{"compound": "LaFeIrSi2", "space_group": "I-4m2", "system": "(100) surface, 6.1 Å film", "method": "PBEsol", "remark": "doubtful", "DOS within ~0.2 eV of EF [states/eV per atom]": 0.759, "spin polarisation in the vicinity of the Fermi level [%]": -19.88, "largest atomic spin magnetic moment [μB]": 2.010}
{"compound": "HgBa2PSb", "space_group": "P21/m", "system": "(010) face, t_film = 11.7 Å", "method": "PBEsol", "specific surface energy [J/m²]": 0.7}
{"compound": "α-cristobalite GeO2", "space_group": "P41212", "system": "Se-for-Ge substitution, substituted fraction x = 1/8", "method": "r2SCAN", "calculated largest Eg near the Fermi energy [eV]": 3.290, "calculated HOMO-LUMO energy gap ΔEHL [eV]": 3.290, "measured": "undoped GeO2 (rutile, P42/mnm): band gap = 4.6 eV"}
{"compound": "Fe2MnF8", "space_group": "I-42m", "system": "(101) face, t_film = 13.0 Å", "method": "PBEsol", "remark": "not the ground state", "magnetization M [Bohr magnetons per atom]": 1.2}
{"compound": "L12-ordered Pt3Co", "system": "Mn-for-Pt substitution, substituted fraction x = 1/24", "method": "SevenNet-l3i5 (machine-learned potential)", "substitution energy E_sub [eV]": -0.4}
{"compound": "Ta2Te2Se", "system": "neutral vacant Se site in a sheet, 30 atoms/cell", "method": "LDA", "remark": "doubtful", "work function φ [eV]": 4.9}
{"compound": "Ga8Te3Se4S", "space_group": "Pm", "system": "neutral S-on-Te antisite (site 2 of 3), 32-atom cell", "method": "DD-r²SCANH", "calculated largest Eg near the Fermi energy [eV]": 1.759, "calculated HOMO-LUMO energy gap ΔEHL [eV]": 1.759}
{"compound": "FeMn3B4", "space_group": "Pm", "method": "LDA", "DOS within ~0.4 eV of EF [states/eV per atom]": 0.685, "spin polarisation in the vicinity of the Fermi level [%]": -1.94, "largest atomic spin magnetic moment [μB]": 1.847}
{"compound": "Ni5Co4", "space_group": "I4/mmm", "system": "(001) face, t_film = 5.2 Å", "method": "PBEsol", "specific surface energy [J/m²]": 2.9}
{"compound": "CoNiCu4", "space_group": "Cm", "system": "(010) surface, 7.4 Å film", "method": "PBEsol", "work function φ [eV]": 4.5}
{"compound": "MnTl2Cl2Br4", "space_group": "I4/mmm", "system": "(101) face, t_film = 11.4 Å", "method": "r²SCAN+rVV10", "conduction band minimum below the vacuum level [eV]": 6.0}
{"compound": "Cs2Cu2SSe", "space_group": "Amm2", "system": "(010) surface, 10.7 Å film", "method": "HSE06", "mean nearest-neighbor separation [angstrom]": 2.586, "separation of the film's two opposite outermost atomic planes [angstrom]": 8.747, "min. internuclear distance [angstrom]": 2.154}
{"compound": "Nb2TaMo5W", "space_group": "Cm", "method": "r2SCAN", "V/N [A^3/atom]": 16}
{"compound": "Zn3MgSeTe3", "space_group": "Pmm2", "method": "LDA", "remark": "doubtful", "direction-averaged hole mass mh (harmonic mean) [m_0]": 0.229}
{"compound": "SnZn2Ru4Ge", "space_group": "P4/mmm", "system": "neutral antisite Zn on the Ge sublattice, 32 atoms/cell", "method": "rev-vdW-DF2", "DOS within ~0.4 eV of EF [states/eV per atom]": 0.974}
{"compound": "Ni3PdGeSi3", "space_group": "Pm", "system": "neutral vacant Pd site, 32 atoms/cell", "method": "r2SCAN", "DOS within ~0.4 eV of EF [states/eV per atom]": 0.295}